Crystal	Space group	System	Method	Remark	Result
Ru2Co5	R-3m	-	r2SCAN meta-GGA	-	lattice constant a 2.585 Å; lattice constant c 43.20 Å; density 9.901 g/cm³; mean distance to the nearest neighbour 2.511 Å
Cs2MoI6	P-3m1	-	DFT (PBEsol)	-	density of states within about 0.2 eV of the Fermi level 0.515 states/eV per atom; spin polarisation near the Fermi level 99.98 %; shear modulus (Hill average) 4.87 GPa; Young's modulus (Hill average) 12.86 GPa; elastic constant C11 25.14 GPa; elastic constant C12 10.52 GPa
Ba3SiO	Pm-3m	-	DFT (PBEsol)	-	longitudinal speed of sound in a polycrystal 3.998 km/s; transverse speed of sound in a polycrystal 2.358 km/s; elastic Debye temperature 250.0 K
TiInBr6	R-3	-	DFT (PBEsol)	-	density of states within about 0.2 eV of the Fermi level 0.338 states/eV per atom; shear modulus (Hill average) 16.26 GPa; Young's modulus (Hill average) 39.65 GPa; elastic constant C11 40.53 GPa; elastic constant C12 8.28 GPa; elastic constant C13 16.99 GPa
MnCr2SiSe6	R3	ε_biax = -2% in the (0001) plane	DFT-LDA	-	density of states within about 0.2 eV of the Fermi level 0.394 states/eV per atom; spin polarisation near the Fermi level 27.92 %; largest spin moment on one atom 4.132 μB
C2H8ClN5O	P-1	-4.5% strain along [001], no Poisson relaxation	HSE06+D3(BJ)	doubtful	mean electron mass 4.09 m_e
Cu4Sn2BiSb	F222	-	DFT (PBEsol)	doubtful: the cell's symmetry or starting geometry may have kept it from a lower structure	lattice constant c 10.75 Å
RbSbV2O6	I-42m	at 3 GPa	r2SCAN meta-GGA	-	volume 11.2 Å³/atom
CBrN	Pmmn	keeping the CIN lattice	HSE06+D3	-	theoretical band gap 6.57 eV
C2H18CdN2O12S2	P-1	+0.8% biaxial strain in the (001) plane	DD-RSH-CAM	-	theoretical smallest direct gap 9.996 eV
LiRhSi2	P2_1/m	-	PET-OMat-S (machine-learned potential)	doubtful	shear modulus (Hill average) 26.95 GPa; Young's modulus (Hill average) 73.46 GPa; Poisson's ratio (Hill average) 0.363; longitudinal speed of sound in a polycrystal 5.100 km/s; transverse speed of sound in a polycrystal 2.367 km/s; elastic Debye temperature 326.8 K
Ag2NiCuAl6	Amm2	-	r2SCAN meta-GGA	-	theoretical band gap 0.00 eV
Fe2Ru9Cu	P4/mmm	+0.75% biaxial strain in the (001) plane	DFT (PBEsol)	-	net moment 0.08 μB/atom
Sc4Ni	I4/m	-	r2SCAN meta-GGA	-	density of states within about 0.2 eV of the Fermi level 1.159 states/eV per atom
RuPt6Ni	P4/mmm	-	LDA (VWN)	-	density of states within about 0.2 eV of the Fermi level 1.712 states/eV per atom; spin polarisation near the Fermi level -4.46 %; largest spin moment on one atom 0.238 μB
FeNi4Zn3	P4/mmm	-1% biaxial strain in the (001) plane	SevenNet-l3i5 (machine-learned potential)	-	energy relative to the unstrained cell 0.747 meV/atom; mean in-plane stress, positive in tension -1.035 GPa